Calculated properties

Ga<sub>4</sub>Al<sub>3</sub>P<sub>6</sub>As in R3m, no. 160 by MACE-MPA-0 (machine-learned potential) -> lowest optical phonon frequency at Γ (imaginary shown as negative) 42.39 cm⁻¹
Ta3NiO8 in Cm by MACE-MPA-0 (machine-learned potential) -> lowest optical phonon frequency at Γ (imaginary shown as negative) 45.20 cm⁻¹
BiPbSbB<sub>2</sub>O<sub>7</sub> in R3, no. 146 by MACE-MPA-0 (machine-learned potential) -> lowest optical phonon frequency at Γ (imaginary shown as negative) -29.70 cm⁻¹
Ni<sub>2</sub>Ti in Immm, no. 71 by MEAM (force field) (remark: doubtful: it relaxed to a cell whose proportions differ from the given one's by over 8%) -> lowest optical phonon frequency at Γ (imaginary shown as negative) 165.5 cm⁻¹